Relaxed structures from a DFT study of the etch step (*O)3Si(OH) + H2O(g) → (*O)2Si(OH)2 + *OH (H2O breaking the Si-O back bond, with a neighbouring group of the surface as the proton's relay) on α-cristobalite SiO2(101) with 4.9 NH2 per nm²

They can include metastable forms, forms that only their symmetry keeps from distorting, and reference structures, such as a clean host or a free molecule. Many lattices were held, and may come from another functional. Learned potentials proposed many of the starting structures, and made any amorphous part.

A slab (25 H, 7 N, 58 O and 32 Si atoms), relaxed in r2SCAN+rVV10 with the first 40 atoms held:
122
Lattice="12.8567 0 0 -2.0524 12.6918 0 0 0 22.5" pbc="T T F"
H 7.08 2.814 6
H 3.353 5.987 6
H -0.375 9.16 6
H 8.755 12.333 6
H 1.73 0.184 6.474
H 10.859 3.357 6.474
H 7.132 6.53 6.474
H 3.405 9.703 6.474
O 5.86 1.102 7.332
O 2.133 4.275 7.332
O 11.262 7.448 7.332
O 7.535 10.621 7.332
Si 6.589 2.542 7.355
Si 2.862 5.715 7.355
Si -0.866 8.888 7.355
Si 8.264 12.061 7.355
Si 2.254 0.295 7.843
O 9.267 0.518 7.774
Si 11.383 3.467 7.843
O 5.539 3.691 7.774
Si 7.656 6.64 7.843
O 1.812 6.864 7.774
Si 3.929 9.813 7.843
O 10.941 10.037 7.774
O 0 2.816 7.898
O 9.129 5.989 7.898
O 5.402 9.162 7.898
O 1.675 12.335 7.898
Si 5.232 0.017 8.345
O 2.383 1.84 8.29
Si 1.505 3.19 8.345
O 11.512 5.013 8.29
Si 10.634 6.363 8.345
O 7.785 8.186 8.29
Si 6.907 9.536 8.345
O 4.058 11.358 8.29
O 7.806 2.577 8.414
O 4.078 5.75 8.414
O 0.351 8.923 8.414
O 9.481 12.096 8.414
Si 9.106 1.724 8.843
Si 5.373 4.889 8.842
Si 10.778 11.24 8.847
O 10.409 2.678 8.867
O 6.678 5.846 8.868
Si 1.65 8.064 8.852
O 2.956 9.017 8.867
O -0.774 12.193 8.868
O 5.273 0.645 9.833
O 1.562 3.832 9.821
O 10.675 7.005 9.827
O 6.913 10.137 9.853
O 8.928 1.149 10.342
O 5.154 4.258 10.309
O 1.461 7.471 10.343
O 10.544 10.677 10.34
Si 4.681 0.386 11.314
O 0.234 2.155 11.324
Si 0.991 3.585 11.304
O 9.304 5.329 11.289
Si 10.101 6.735 11.306
O 1.88 11.65 11.312
Si 6.382 9.916 11.361
O 5.644 8.488 11.468
O 3.666 1.578 11.698
O -0.051 4.765 11.656
O 9.08 7.916 11.718
Si 9.546 1.337 11.822
O 7.26 3.759 11.848
Si 5.785 4.416 11.785
Si 2.049 7.641 11.843
O -0.201 10.174 11.832
Si -1.668 10.828 11.816
O 5.356 11.099 11.762
O 11.006 0.668 11.939
O 3.516 6.965 11.952
O 5.936 5.981 12.162
O 9.672 2.888 12.268
Si 8.746 4.216 12.32
O 2.188 9.194 12.253
O -1.539 12.373 12.287
O 5.9 0.434 12.39
Si 12.527 1.061 12.374
O 2.193 3.628 12.382
O 11.29 6.74 12.397
Si 5.033 7.311 12.39
O 7.613 9.991 12.416
Si 1.295 10.546 12.363
O 8.538 0.584 12.842
Si 3.481 2.746 12.823
O 4.822 3.665 12.84
Si -0.241 5.895 12.809
Si 8.905 9.096 12.809
O 10.215 10.047 12.849
Si 5.179 12.324 12.8
O 1.06 6.859 12.861
N -0.141 1.708 13.939
N 8.84 4.868 13.902
H 8.344 5.744 14.038
N 5.065 7.786 14.04
N 1.353 11.08 13.951
H -0.328 2.699 14.078
N -0.486 5.175 14.331
N 8.586 8.382 14.337
O 5.013 11.798 14.344
H 0.83 11.868 14.296
N 3.185 2.195 14.395
H 5.988 8.064 14.363
H 2.24 1.872 14.571
H 11.411 5.111 14.649
H 12.382 1.173 14.73
H 8.598 4.237 14.656
H 4.724 7.068 14.672
H 9.338 7.8 14.691
H 1.879 10.569 14.656
H 3.875 1.63 14.867
H 5.756 12.024 14.909
H 3.853 9.072 14.958
H 0.153 5.371 15.085
H 8.315 9.023 15.073
H 3.92 10.548 15.232
O 3.456 9.752 15.534

A slab (25 H, 7 N, 58 O and 32 Si atoms), relaxed in r2SCAN+rVV10 with the first 40 atoms held:
122
Lattice="12.8567 0 0 -2.0524 12.6918 0 0 0 22.5" pbc="T T F"
H 7.08 2.814 6
H 3.353 5.987 6
H -0.375 9.16 6
H 8.755 12.333 6
H 1.73 0.184 6.474
H 10.859 3.357 6.474
H 7.132 6.53 6.474
H 3.405 9.703 6.474
O 5.86 1.102 7.332
O 2.133 4.275 7.332
O 11.262 7.448 7.332
O 7.535 10.621 7.332
Si 6.589 2.542 7.355
Si 2.862 5.715 7.355
Si -0.866 8.888 7.355
Si 8.264 12.061 7.355
Si 2.254 0.295 7.843
O 9.267 0.518 7.774
Si 11.383 3.467 7.843
O 5.539 3.691 7.774
Si 7.656 6.64 7.843
O 1.812 6.864 7.774
Si 3.929 9.813 7.843
O 10.941 10.037 7.774
O 0 2.816 7.898
O 9.129 5.989 7.898
O 5.402 9.162 7.898
O 1.675 12.335 7.898
Si 5.232 0.017 8.345
O 2.383 1.84 8.29
Si 1.505 3.19 8.345
O 11.512 5.013 8.29
Si 10.634 6.363 8.345
O 7.785 8.186 8.29
Si 6.907 9.536 8.345
O 4.058 11.358 8.29
O 7.806 2.577 8.414
O 4.078 5.75 8.414
O 0.351 8.923 8.414
O 9.481 12.096 8.414
Si 9.106 1.721 8.846
Si 5.375 4.893 8.847
Si 1.646 8.062 8.849
Si 10.772 11.241 8.844
O 10.408 2.679 8.862
O 6.681 5.845 8.868
O 2.954 9.014 8.871
O -0.771 12.183 8.869
O 1.539 3.808 9.833
O 10.683 7.002 9.827
O 6.98 10.153 9.839
O 5.318 0.6 9.854
O 8.906 1.142 10.326
O 5.143 4.327 10.341
O 1.424 7.462 10.336
O 10.491 10.683 10.333
Si 4.734 0.377 11.344
O 0.141 2.111 11.293
Si 0.932 3.521 11.296
O 9.291 5.312 11.269
Si 10.095 6.709 11.293
O 5.606 8.539 11.338
Si 6.416 9.953 11.336
O 1.862 11.662 11.335
O 3.709 1.598 11.631
O -0.106 4.701 11.666
O 9.074 7.88 11.716
Si 9.419 1.317 11.848
Si 5.728 4.493 11.837
Si 1.968 7.622 11.847
O -0.288 10.193 11.822
Si 11.097 10.843 11.817
O 5.537 11.211 11.752
O 7.201 3.844 11.921
O 10.89 0.641 11.996
O 3.473 7.048 11.964
O 9.62 2.887 12.243
Si 8.726 4.223 12.327
O 5.852 6.058 12.261
Si 4.993 7.434 12.34
O 1.984 9.16 12.319
Si 1.199 10.574 12.319
O -1.64 12.375 12.312
Si 12.41 1.059 12.379
O 2.123 3.532 12.388
O 11.282 6.718 12.39
O 5.845 0.385 12.514
O 7.586 9.881 12.458
O 8.357 0.677 12.836
Si 3.464 2.708 12.788
Si -0.283 5.834 12.809
Si 8.897 9.03 12.832
O 4.737 3.72 12.86
O 1.04 6.768 12.864
O 10.177 10.021 12.862
Si 5.1 12.189 13.007
O 3.867 10.746 13.449
H 4.238 9.868 13.717
N -0.228 1.744 13.929
N 8.883 4.885 13.907
N 5.011 8.156 13.913
N 1.262 11.22 13.921
H -0.42 2.739 14.039
H 3.034 10.945 13.952
H 1.104 12.225 14.006
H 8.374 5.754 14.053
N 3.201 1.967 14.298
N -0.56 5.134 14.338
H 5.948 8.353 14.258
N 8.634 8.294 14.361
H 2.247 1.968 14.639
H 11.322 5.066 14.612
H 4.516 7.639 14.631
H 0.717 10.738 14.625
O 5.464 12.009 14.627
H 12.251 1.238 14.719
H 8.639 4.247 14.656
H 9.388 7.692 14.674
H 6.18 12.618 14.835
H 3.883 2.032 15.037
H 0.036 5.37 15.115
H 8.405 8.931 15.115

A slab (25 H, 7 N, 58 O and 32 Si atoms), relaxed in r2SCAN+rVV10 with the first 40 atoms held:
122
Lattice="12.8567 0 0 -2.0524 12.6918 0 0 0 22.5" pbc="T T F"
H 7.08 2.814 6
H 3.353 5.987 6
H -0.375 9.16 6
H 8.755 12.333 6
H 1.73 0.184 6.474
H 10.859 3.357 6.474
H 7.132 6.53 6.474
H 3.405 9.703 6.474
O 5.86 1.102 7.332
O 2.133 4.275 7.332
O 11.262 7.448 7.332
O 7.535 10.621 7.332
Si 6.589 2.542 7.355
Si 2.862 5.715 7.355
Si -0.866 8.888 7.355
Si 8.264 12.061 7.355
Si 2.254 0.295 7.843
O 9.267 0.518 7.774
Si 11.383 3.467 7.843
O 5.539 3.691 7.774
Si 7.656 6.64 7.843
O 1.812 6.864 7.774
Si 3.929 9.813 7.843
O 10.941 10.037 7.774
O 0 2.816 7.898
O 9.129 5.989 7.898
O 5.402 9.162 7.898
O 1.675 12.335 7.898
Si 5.232 0.017 8.345
O 2.383 1.84 8.29
Si 1.505 3.19 8.345
O 11.512 5.013 8.29
Si 10.634 6.363 8.345
O 7.785 8.186 8.29
Si 6.907 9.536 8.345
O 4.058 11.358 8.29
O 7.806 2.577 8.414
O 4.078 5.75 8.414
O 0.351 8.923 8.414
O 9.481 12.096 8.414
Si 5.377 4.893 8.84
Si 1.652 8.068 8.849
Si 10.775 11.241 8.845
Si 9.102 1.713 8.856
O 10.406 2.676 8.865
O 6.681 5.848 8.872
O 2.959 9.015 8.87
O -0.774 12.19 8.868
O 5.274 0.631 9.832
O 1.565 3.819 9.83
O 10.652 6.974 9.845
O 6.936 10.22 9.805
O 8.891 1.126 10.338
O 5.149 4.334 10.339
O 10.542 10.647 10.328
O 1.479 7.485 10.353
O 5.616 8.515 11.218
Si 4.732 0.35 11.328
O 0.277 2.091 11.323
Si 1.008 3.53 11.313
O 9.4 5.189 11.322
Si 10.107 6.642 11.323
Si 6.316 10.017 11.279
O 1.818 11.66 11.311
O 3.728 1.579 11.691
O -0.042 4.702 11.687
O 5.293 11.126 11.736
O 11.014 0.611 11.839
Si 9.49 1.159 11.843
Si 5.775 4.455 11.818
O 9.022 7.759 11.771
Si -1.707 10.771 11.819
O 7.247 3.816 11.878
Si 2.01 7.664 11.867
O -0.241 10.101 11.87
O 3.515 7.056 12.04
O 5.909 6.036 12.25
Si 5.064 7.402 12.208
Si 12.5 1.004 12.346
O 9.573 2.715 12.349
O 2.115 9.199 12.337
O 7.555 9.905 12.33
O -1.571 12.304 12.313
O 5.894 0.321 12.414
O 2.208 3.586 12.395
Si 8.772 4.107 12.354
O 11.311 6.704 12.399
Si 1.242 10.575 12.358
O 8.62 0.276 12.836
Si 3.511 2.717 12.826
Si -0.236 5.846 12.821
Si 8.83 9.028 12.756
O 10.158 9.95 12.812
O 4.814 3.702 12.867
O 1.067 6.814 12.867
Si 5.11 12.199 13.128
N -0.219 1.658 13.918
N 8.89 4.754 13.945
N 5.348 8.142 13.85
H 5.114 9.208 13.898
N 1.31 11.227 13.92
H -0.412 2.649 14.034
H 1.1 12.209 14.042
H 8.302 5.56 14.127
H 6.362 8.079 14.081
O 4.985 10.755 14.075
N 8.416 8.392 14.317
N 3.236 2.14 14.395
N -0.493 5.162 14.354
H 6.854 1.268 14.522
H 2.294 1.84 14.619
H 4.832 7.668 14.589
O 6.918 0.319 14.65
H 12.227 1.139 14.682
H 8.759 4.081 14.69
H 11.41 5.101 14.685
H 9.082 7.715 14.675
H 1.008 10.688 14.717
H 3.945 1.611 14.882
H 8.311 9.115 15.024
H 4.763 11.053 14.967
H 0.178 5.26 15.099

A slab (25 H, 7 N, 58 O and 32 Si atoms), relaxed in r2SCAN+rVV10 with the first 40 atoms held:
122
Lattice="12.8567 0 0 -2.0524 12.6918 0 0 0 22.5" pbc="T T F"
H 7.08 2.814 6
H 3.353 5.987 6
H -0.375 9.16 6
H 8.755 12.333 6
H 1.73 0.184 6.474
H 10.859 3.357 6.474
H 7.132 6.53 6.474
H 3.405 9.703 6.474
O 5.86 1.102 7.332
O 2.133 4.275 7.332
O 11.262 7.448 7.332
O 7.535 10.621 7.332
Si 6.589 2.542 7.355
Si 2.862 5.715 7.355
Si -0.866 8.888 7.355
Si 8.264 12.061 7.355
Si 2.254 0.295 7.843
O 9.267 0.518 7.774
Si 11.383 3.467 7.843
O 5.539 3.691 7.774
Si 7.656 6.64 7.843
O 1.812 6.864 7.774
Si 3.929 9.813 7.843
O 10.941 10.037 7.774
O 0 2.816 7.898
O 9.129 5.989 7.898
O 5.402 9.162 7.898
O 1.675 12.335 7.898
Si 5.232 0.017 8.345
O 2.383 1.84 8.29
Si 1.505 3.19 8.345
O 11.512 5.013 8.29
Si 10.634 6.363 8.345
O 7.785 8.186 8.29
Si 6.907 9.536 8.345
O 4.058 11.358 8.29
O 7.806 2.577 8.414
O 4.078 5.75 8.414
O 0.351 8.923 8.414
O 9.481 12.096 8.414
Si 5.377 4.893 8.839
Si 1.652 8.068 8.848
Si 10.776 11.241 8.843
Si 9.101 1.714 8.855
O 10.406 2.674 8.866
O 6.681 5.848 8.873
O 2.959 9.015 8.87
O -0.774 12.191 8.869
O 5.278 0.631 9.832
O 1.554 3.818 9.833
O 10.654 6.974 9.844
O 6.942 10.218 9.806
O 8.884 1.127 10.336
O 5.152 4.329 10.338
O 1.48 7.482 10.35
O 10.546 10.643 10.325
O 5.64 8.497 11.214
Si 4.744 0.335 11.328
O 0.288 2.078 11.325
Si 1.014 3.522 11.322
O 9.425 5.176 11.325
Si 10.118 6.636 11.325
Si 6.331 10.003 11.281
O 1.833 11.644 11.301
O 3.734 1.556 11.702
O -0.038 4.678 11.735
O 5.301 11.105 11.743
O 11.019 0.599 11.807
Si 9.494 1.147 11.835
Si 5.788 4.441 11.813
O 9.025 7.742 11.779
Si -1.695 10.755 11.813
O 7.262 3.805 11.86
Si 2.022 7.653 11.86
O -0.227 10.092 11.857
O 3.528 7.045 12.02
Si 5.076 7.387 12.2
Si 12.501 0.982 12.329
Si 8.784 4.095 12.35
O 5.919 6.019 12.252
O 2.13 9.187 12.335
O 7.57 9.893 12.333
Si 1.257 10.561 12.35
O -1.563 12.289 12.312
O 5.909 0.306 12.41
O 9.582 2.7 12.354
O 2.224 3.574 12.393
O 11.325 6.712 12.394
O 8.633 0.259 12.831
Si 3.525 2.703 12.827
Si -0.232 5.854 12.843
Si 8.843 9.015 12.761
O 10.174 9.933 12.807
O 4.834 3.678 12.863
O 1.086 6.801 12.859
Si 5.122 12.183 13.129
N 5.346 8.124 13.845
N -0.245 1.623 13.914
N 8.893 4.746 13.938
H 5.115 9.19 13.894
N 1.325 11.216 13.91
H 12.278 2.576 14.023
H 1.086 12.19 14.038
H 8.362 5.596 14.096
H 6.357 8.06 14.085
O 5.01 10.742 14.082
N 8.438 8.386 14.327
N 3.242 2.139 14.4
N -0.53 5.303 14.414
H 6.859 1.255 14.516
O 6.929 0.307 14.647
H 2.299 1.843 14.621
H 4.823 7.648 14.577
H 12.231 1.054 14.659
H 8.692 4.094 14.687
H 11.385 5.024 14.653
H 9.119 7.727 14.692
H 1.057 10.665 14.711
H 3.946 1.609 14.895
H 0.178 4.88 14.992
H 8.326 9.114 15.027
H 4.798 11.04 14.976

A slab (25 H, 7 N, 58 O and 32 Si atoms), relaxed in r2SCAN+rVV10 with the first 40 atoms held:
122
Lattice="12.8567 0 0 -2.0524 12.6918 0 0 0 22.5" pbc="T T F"
H 7.08 2.814 6
H 3.353 5.987 6
H -0.375 9.16 6
H 8.755 12.333 6
H 1.73 0.184 6.474
H 10.859 3.357 6.474
H 7.132 6.53 6.474
H 3.405 9.703 6.474
O 5.86 1.102 7.332
O 2.133 4.275 7.332
O 11.262 7.448 7.332
O 7.535 10.621 7.332
Si 6.589 2.542 7.355
Si 2.862 5.715 7.355
Si -0.866 8.888 7.355
Si 8.264 12.061 7.355
Si 2.254 0.295 7.843
O 9.267 0.518 7.774
Si 11.383 3.467 7.843
O 5.539 3.691 7.774
Si 7.656 6.64 7.843
O 1.812 6.864 7.774
Si 3.929 9.813 7.843
O 10.941 10.037 7.774
O 0 2.816 7.898
O 9.129 5.989 7.898
O 5.402 9.162 7.898
O 1.675 12.335 7.898
Si 5.232 0.017 8.345
O 2.383 1.84 8.29
Si 1.505 3.19 8.345
O 11.512 5.013 8.29
Si 10.634 6.363 8.345
O 7.785 8.186 8.29
Si 6.907 9.536 8.345
O 4.058 11.358 8.29
O 7.806 2.577 8.414
O 4.078 5.75 8.414
O 0.351 8.923 8.414
O 9.481 12.096 8.414
Si 5.374 4.891 8.846
Si 10.783 11.242 8.849
Si 9.102 1.717 8.857
O 10.408 2.673 8.865
O 6.684 5.838 8.869
Si 1.651 8.067 8.85
O 2.956 9.018 8.867
O -0.772 12.198 8.866
O 5.262 0.694 9.799
O 1.535 3.828 9.824
O 10.665 6.99 9.834
O 6.92 10.163 9.834
O 5.139 4.298 10.334
O 8.898 1.157 10.359
O 1.45 7.504 10.354
O 10.625 10.678 10.355
Si 4.635 0.51 11.26
O 0.085 2.237 11.34
Si 0.912 3.626 11.292
Si 10.068 6.783 11.313
O 5.816 8.285 11.29
Si 6.339 9.828 11.304
O 9.231 5.398 11.354
O 1.925 11.732 11.368
O 3.488 1.631 11.515
O -0.081 4.854 11.615
O 5.139 10.847 11.647
O 9.089 8.006 11.682
Si 5.724 4.411 11.832
Si 9.439 1.353 11.87
O 7.207 3.772 11.916
Si 2.031 7.686 11.853
Si -1.686 10.914 11.862
O 10.896 0.676 12.031
O 3.509 7.05 11.964
O -0.201 10.309 12.056
O 9.623 2.926 12.244
O 5.797 0.803 12.324
O 5.828 5.928 12.348
O 2.133 9.236 12.295
O -1.602 12.475 12.266
Si 12.415 1.128 12.397
O 2.107 3.648 12.389
Si 8.703 4.249 12.362
O 11.26 6.801 12.408
Si 5.049 7.355 12.37
O 7.532 9.995 12.401
Si 1.35 10.642 12.413
H 4.944 10.929 12.598
Si 3.375 2.699 12.736
O 4.752 3.573 12.842
Si -0.271 5.949 12.797
Si 8.859 9.162 12.791
O 8.411 0.665 12.908
O 1.04 6.903 12.874
O 10.149 10.147 12.855
Si 6.902 0.654 13.483
N 5.097 8.118 13.886
N -0.214 1.777 13.961
N 8.812 4.854 13.96
N 1.672 11.284 13.977
H 6.157 2.608 14.122
H -0.393 2.772 14.082
H 8.334 5.737 14.118
H 1.369 12.249 14.126
N 3.144 1.896 14.224
O 4.633 11.904 14.216
N -0.524 5.201 14.306
H 6.007 8.295 14.292
N 8.576 8.419 14.313
H 3.69 11.642 14.282
H 2.169 1.797 14.498
O 6.689 1.903 14.517
H 11.368 5.114 14.605
H 4.431 7.856 14.597
H 12.25 1.265 14.741
H 8.539 4.2 14.686
H 9.345 7.854 14.658
H 1.389 10.721 14.77
H 3.727 2.138 15.013
H 0.095 5.397 15.077
H 8.292 9.05 15.054

A slab (25 H, 7 N, 58 O and 32 Si atoms), relaxed in r2SCAN+rVV10 with the first 40 atoms held:
122
Lattice="12.8567 0 0 -2.0524 12.6918 0 0 0 22.5" pbc="T T F"
H 7.08 2.814 6
H 3.353 5.987 6
H -0.375 9.16 6
H 8.755 12.333 6
H 1.73 0.184 6.474
H 10.859 3.357 6.474
H 7.132 6.53 6.474
H 3.405 9.703 6.474
O 5.86 1.102 7.332
O 2.133 4.275 7.332
O 11.262 7.448 7.332
O 7.535 10.621 7.332
Si 6.589 2.542 7.355
Si 2.862 5.715 7.355
Si -0.866 8.888 7.355
Si 8.264 12.061 7.355
Si 2.254 0.295 7.843
O 9.267 0.518 7.774
Si 11.383 3.467 7.843
O 5.539 3.691 7.774
Si 7.656 6.64 7.843
O 1.812 6.864 7.774
Si 3.929 9.813 7.843
O 10.941 10.037 7.774
O 0 2.816 7.898
O 9.129 5.989 7.898
O 5.402 9.162 7.898
O 1.675 12.335 7.898
Si 5.232 0.017 8.345
O 2.383 1.84 8.29
Si 1.505 3.19 8.345
O 11.512 5.013 8.29
Si 10.634 6.363 8.345
O 7.785 8.186 8.29
Si 6.907 9.536 8.345
O 4.058 11.358 8.29
O 7.806 2.577 8.414
O 4.078 5.75 8.414
O 0.351 8.923 8.414
O 9.481 12.096 8.414
Si 10.772 11.239 8.843
Si 9.106 1.719 8.852
O 10.41 2.675 8.865
Si 5.378 4.894 8.85
O 6.682 5.848 8.866
Si 1.649 8.065 8.852
O 2.953 9.023 8.869
O -0.771 12.185 8.871
O 5.228 0.616 9.85
O 1.556 3.828 9.822
O 10.693 7.009 9.819
O 6.958 10.185 9.818
O 8.925 1.142 10.348
O 10.494 10.669 10.327
O 5.191 4.327 10.353
O 1.463 7.487 10.353
O 0.296 2.107 11.343
Si 0.999 3.563 11.307
O 9.374 5.303 11.303
Si 10.122 6.735 11.297
O 5.624 8.509 11.311
Si 6.404 9.926 11.305
Si 4.725 0.398 11.368
O 1.912 11.667 11.485
O -0.073 4.714 11.671
O 9.072 7.899 11.672
O -0.222 10.134 11.715
O 5.381 11.102 11.703
Si 9.532 1.301 11.843
O 3.682 1.57 11.77
Si 5.805 4.506 11.841
Si -1.701 10.779 11.792
O 11.017 0.665 11.925
O 7.274 3.848 11.935
O 3.544 7.012 11.944
Si 2.055 7.619 11.853
O 9.641 2.851 12.292
O 5.921 6.055 12.289
O 2.129 9.167 12.335
O -1.55 12.313 12.299
O 5.977 0.477 12.382
Si 12.535 1.023 12.375
O 2.222 3.648 12.36
Si 8.795 4.229 12.368
O 11.336 6.767 12.364
Si 5.06 7.426 12.372
O 7.627 9.942 12.36
Si 1.221 10.502 12.357
Si 3.515 2.787 12.828
Si -0.243 5.869 12.803
Si 8.901 9.048 12.807
Si 5.196 12.257 12.826
O 8.566 0.511 12.863
O 4.822 3.736 12.873
O 1.086 6.799 12.863
O 10.243 9.967 12.857
N 8.997 4.892 13.927
N 5.251 8.092 13.931
N -0.11 1.651 13.95
N 1.044 11 14.001
H -0.268 2.649 14.08
H 8.801 5.882 14.061
H 5.023 9.073 14.07
H 0.333 11.716 14.123
N -0.499 5.152 14.328
N 8.64 8.341 14.335
O 4.947 11.572 14.26
N 3.31 2.169 14.417
H 2.364 1.828 14.586
H 11.378 5.016 14.564
H 7.66 8.261 14.591
H 0.821 10.234 14.628
H 12.326 1.144 14.718
H 8.653 4.363 14.717
H 4.943 7.554 14.729
H 4.237 12.005 14.813
H 2.282 11.94 15.013
H 4.575 0.739 15.128
H 3.535 2.833 15.15
H 0.019 5.502 15.119
H 9.188 8.671 15.116
O 2.853 12.585 15.488

A slab (25 H, 7 N, 58 O and 32 Si atoms), relaxed in r2SCAN+rVV10 with the first 40 atoms held:
122
Lattice="12.8567 0 0 -2.0524 12.6918 0 0 0 22.5" pbc="T T F"
H 7.08 2.814 6
H 3.353 5.987 6
H -0.375 9.16 6
H 8.755 12.333 6
H 1.73 0.184 6.474
H 10.859 3.357 6.474
H 7.132 6.53 6.474
H 3.405 9.703 6.474
O 5.86 1.102 7.332
O 2.133 4.275 7.332
O 11.262 7.448 7.332
O 7.535 10.621 7.332
Si 6.589 2.542 7.355
Si 2.862 5.715 7.355
Si -0.866 8.888 7.355
Si 8.264 12.061 7.355
Si 2.254 0.295 7.843
O 9.267 0.518 7.774
Si 11.383 3.467 7.843
O 5.539 3.691 7.774
Si 7.656 6.64 7.843
O 1.812 6.864 7.774
Si 3.929 9.813 7.843
O 10.941 10.037 7.774
O 0 2.816 7.898
O 9.129 5.989 7.898
O 5.402 9.162 7.898
O 1.675 12.335 7.898
Si 5.232 0.017 8.345
O 2.383 1.84 8.29
Si 1.505 3.19 8.345
O 11.512 5.013 8.29
Si 10.634 6.363 8.345
O 7.785 8.186 8.29
Si 6.907 9.536 8.345
O 4.058 11.358 8.29
O 7.806 2.577 8.414
O 4.078 5.75 8.414
O 0.351 8.923 8.414
O 9.481 12.096 8.414
Si 5.378 4.894 8.849
Si 10.776 11.238 8.848
Si 9.105 1.719 8.851
O 10.41 2.674 8.867
O 6.682 5.847 8.868
Si 1.649 8.065 8.852
O 2.956 9.018 8.866
O -0.773 12.19 8.87
O 5.242 0.65 9.835
O 1.542 3.826 9.824
O 10.687 7.004 9.82
O 6.947 10.174 9.825
O 8.916 1.144 10.349
O 5.181 4.322 10.349
O 1.452 7.485 10.349
O 10.536 10.669 10.341
Si 4.694 0.351 11.324
O 0.241 2.121 11.34
Si 0.973 3.564 11.304
O 9.358 5.305 11.311
Si 10.11 6.737 11.297
O 5.62 8.472 11.311
Si 6.384 9.898 11.307
O 1.935 11.593 11.328
O -0.077 4.728 11.682
O 9.061 7.906 11.663
O 5.349 11.065 11.71
O 3.629 1.498 11.755
Si 5.782 4.478 11.843
Si 2.049 7.637 11.847
O -0.223 10.163 11.849
Si -1.703 10.796 11.828
Si 9.498 1.3 11.852
O 7.257 3.838 11.939
O 3.525 6.989 11.934
O 10.978 0.662 11.961
O 9.613 2.848 12.309
O 5.884 6.019 12.322
O 2.169 9.184 12.296
O -1.581 12.337 12.316
O 5.917 0.435 12.378
Si 12.499 1.039 12.387
O 2.205 3.617 12.352
Si 8.775 4.232 12.374
O 11.32 6.775 12.366
Si 5.035 7.4 12.373
O 7.593 9.927 12.375
Si 1.267 10.53 12.37
Si 3.487 2.73 12.792
O 4.801 3.667 12.849
Si -0.248 5.893 12.804
Si 8.884 9.047 12.807
Si 5.153 12.238 12.806
O 8.509 0.506 12.853
O 1.074 6.828 12.86
O 10.203 9.988 12.862
N 8.972 4.899 13.932
N 5.216 8.074 13.932
N -0.134 1.685 13.955
N 1.163 11.087 13.966
H -0.286 2.685 14.08
H 8.784 5.892 14.059
H 4.96 9.049 14.06
O 4.885 11.55 14.247
H 0.399 11.714 14.175
N -0.497 5.176 14.334
N 8.625 8.322 14.328
N 3.254 2.119 14.397
H 2.315 1.723 14.484
H 11.377 5.02 14.549
H 1.983 11.365 14.49
H 7.648 8.259 14.599
H 12.305 1.184 14.728
H 8.615 4.377 14.721
H 4.887 7.534 14.721
H 4.291 12.068 14.83
H 4.467 0.954 15.091
H 3.308 2.869 15.081
H -0.033 5.603 15.123
H 9.198 8.619 15.104
O 5.071 0.318 15.562
H 4.966 0.489 16.5

A slab (25 H, 7 N, 58 O and 32 Si atoms), relaxed in r2SCAN+rVV10 with the first 40 atoms held:
122
Lattice="12.8567 0 0 -2.0524 12.6918 0 0 0 22.5" pbc="T T F"
H 7.08 2.814 6
H 3.353 5.987 6
H -0.375 9.16 6
H 8.755 12.333 6
H 1.73 0.184 6.474
H 10.859 3.357 6.474
H 7.132 6.53 6.474
H 3.405 9.703 6.474
O 5.86 1.102 7.332
O 2.133 4.275 7.332
O 11.262 7.448 7.332
O 7.535 10.621 7.332
Si 6.589 2.542 7.355
Si 2.862 5.715 7.355
Si -0.866 8.888 7.355
Si 8.264 12.061 7.355
Si 2.254 0.295 7.843
O 9.267 0.518 7.774
Si 11.383 3.467 7.843
O 5.539 3.691 7.774
Si 7.656 6.64 7.843
O 1.812 6.864 7.774
Si 3.929 9.813 7.843
O 10.941 10.037 7.774
O 0 2.816 7.898
O 9.129 5.989 7.898
O 5.402 9.162 7.898
O 1.675 12.335 7.898
Si 5.232 0.017 8.345
O 2.383 1.84 8.29
Si 1.505 3.19 8.345
O 11.512 5.013 8.29
Si 10.634 6.363 8.345
O 7.785 8.186 8.29
Si 6.907 9.536 8.345
O 4.058 11.358 8.29
O 7.806 2.577 8.414
O 4.078 5.75 8.414
O 0.351 8.923 8.414
O 9.481 12.096 8.414
Si 1.643 8.066 8.844
Si 10.784 11.24 8.85
Si 9.103 1.72 8.855
O 10.409 2.672 8.866
Si 5.376 4.892 8.852
O 6.681 5.848 8.868
O 2.956 9.012 8.871
O -0.772 12.198 8.865
O 5.27 0.672 9.812
O 1.55 3.83 9.823
O 10.684 6.994 9.825
O 6.929 10.132 9.852
O 1.366 7.505 10.333
O 10.627 10.661 10.348
O 8.904 1.155 10.358
O 5.169 4.325 10.352
Si 4.68 0.421 11.284
O 0.168 2.172 11.315
Si 0.951 3.586 11.296
O 9.312 5.343 11.333
Si 10.095 6.76 11.304
Si 6.362 9.904 11.347
O 1.909 11.661 11.315
O 5.566 8.495 11.393
O 3.618 1.582 11.633
O -0.073 4.783 11.644
O 9.091 7.965 11.661
O 5.341 11.107 11.707
O 3.468 6.958 11.779
Si 2.002 7.629 11.808
Si 9.482 1.322 11.863
Si 5.745 4.467 11.857
Si -1.671 10.85 11.856
O 10.955 0.674 11.974
O 7.228 3.846 11.953
O -0.186 10.224 12.025
O 5.898 0.492 12.341
O 9.592 2.874 12.311
O 5.834 6.016 12.335
O 2.168 9.173 12.286
O -1.57 12.407 12.279
Si 12.475 1.082 12.38
O 2.151 3.604 12.379
Si 8.741 4.253 12.388
O 11.297 6.786 12.386
Si 4.934 7.358 12.351
O 7.557 9.924 12.436
Si 1.356 10.577 12.383
Si 3.443 2.713 12.792
Si -0.265 5.904 12.803
Si 8.889 9.081 12.828
O 10.182 10.069 12.845
Si 5.123 12.295 12.788
O 8.492 0.532 12.876
O 4.762 3.655 12.859
O 1.055 6.852 12.868
N -0.164 1.738 13.941
N 8.921 4.917 13.949
N 1.687 11.226 13.941
N 4.844 7.943 13.965
H -0.351 2.73 14.07
H 8.623 5.883 14.078
H 4.133 8.657 14.097
H 1.45 12.209 14.08
N 3.197 1.958 14.3
N -0.527 5.169 14.317
N 8.68 8.338 14.341
O 4.799 11.692 14.268
H 3.847 11.5 14.367
H 2.218 1.837 14.549
H 11.352 5.067 14.575
H 12.329 1.215 14.726
H 8.607 4.36 14.734
H 4.712 7.228 14.671
H 1.348 10.696 14.736
H 9.535 8.119 14.839
H 8.027 8.813 14.969
H 3.739 2.268 15.093
H 0.037 5.442 15.107
H 5.981 9.042 15.054
H 6.102 10.51 15.404
O 6.416 9.642 15.692
